K5AgSb2 (R-3m); HSE06; calculated band gap: 1.44 eV
Y4Pd3Ge (Pmm2); r2SCAN; calculated band gap: 0.00 eV
KTlHfCl6 (P-31c); r²SCAN+rVV10; calculated band gap: 3.73 eV
Nd3Os2O10 (C2/m); r2SCAN (remark: 4f levels left out); calculated band gap: 0.00 eV
K2TlCu2Cl7 (I4/mmm); HSE06; calculated band gap: 0.00 eV
GaAm3O6 (Cmc2_1); r2SCAN; calculated band gap: 0.28 eV
Cr2O2BrF (Pmm2); HSE06; calculated band gap: 3.25 eV
RbCoTaS3 (P21/m); HSE06; calculated band gap: 0.12 eV